Compound  Symmetry  Method  Result
Ca₄HfAs₄  P-3  DFT (r2SCAN)  ρ 4.28 g/cc; signed distance to the hull of all other phases (positive above) 92 meV/atom; atomization energy per atom 4.18 eV/atom
AuSbTe₃  R-3m  r2SCAN+rVV10  ρ 8.21 g/cc; signed distance to the hull of all other phases (positive above) 17 meV/atom; atomization energy per atom 2.91 eV/atom; electronic density of states at the Fermi level N(E_F) 0.30 per eV per atom
AgMg2Ga2NOF12  Cm  DFT (r2SCAN)  ρ 3.45 g/cc; signed distance to the hull of all other phases (positive above) 26 meV/atom; atomization energy per atom 4.22 eV/atom
YMnNi₄  F-43m  DFT (r2SCAN)  ρ 7.70 g/cc; signed distance to the hull of all other phases (positive above) 15 meV/atom; atomization energy per atom 4.64 eV/atom; electronic density of states at the Fermi level N(E_F) 0.82 per eV per atom